Calculated properties

With DFT-HSE06, we obtain for a (110) film of Zr3AlN (about 10 Å thick, with Zn for the outermost Al) a work function of 3.14 eV.

With DFT-HSE06, we obtain for the tetragonal CdHg2ZnS4 (100) surface in I-42m (thickness t = 5.7 Å) a surface energy of 0.69 J/m².

Calculations on Sr_Eu (10-fold site) in rhombohedral Eu3Pt2 in R-3 (1 of 18 replaced) with DFT-PBEsol yield a density of states within about 0.4 eV of the Fermi level of 4.235 states/eV per atom, a spin polarisation near the Fermi level of 91.02 %, a net spin moment of the cell of 118.4 μB and a largest spin moment on one atom of 6.690 μB.

Calculations on Si substituting for Al (5-fold site) in BaAl4 in I4/mmm (under -1.5% of biaxial strain in the (001) plane, 1 in 20) with r2SCAN+D4 yield a density of states within about 0.4 eV of the Fermi level of 0.314 states/eV per atom.

Calculations on the (010) surface of CaMg3Zn in P21/m (6.4 Å film) with DFT-HSE06 (remark: doubtful) yield a density of states within about 0.2 eV of the Fermi level of 0.451 states/eV per atom.

With DFT-r2SCAN, we obtain for the monoclinic V2Mo2C3 (001) surface in C2/m (thickness t = 10.2 Å) a surface energy of 2.38 J/m².

Calculations on Hf substituting for Zr (site 1 of 2) in Zr3MoRu2Si3 in Cm (1 in 9) with DFT-PBEsol yield a density of states within about 0.4 eV of the Fermi level of 0.384 states/eV per atom.

Calculations on InNbO4 in P2/c with DFT-HSE06 yield a calculated widest gap near the Fermi level of 4.866 eV and a calculated gap between filled and empty levels of 4.866 eV.